First-principles data

r²SCAN+rVV10 run on Ga3AlIn2Sb6 (space group Cm) (remark: doubtful: it includes the strain energy of another functional's geometry) finished: energy relative to the composition-weighted average of GaAlSb₂ and GaInSb₂ in their Cm forms = 4.177 meV per atom